* clean Ru(0001) surface, surface Ru atom (bonded to 9 Ru, and to N of the adsorbate; 0.2 Å above the adsorbate-free surface's top heavy atom) beside the adsorbed product of the step SiH3(NiPr2) → SiH3* + NiPr2*, surface coverage 0.99 nm⁻²: PBEsol ΔSCF on r2SCAN+rVV10 geometries (remark: its lab check passed, but had no case like this; the product may have lower forms) Ru 3d5/2 BE (vs. E<sub>F</sub>, one-point calibration to experiment) 280.07 eV, Ru 3d5/2 CLS relative to the substrate component 0.07 eV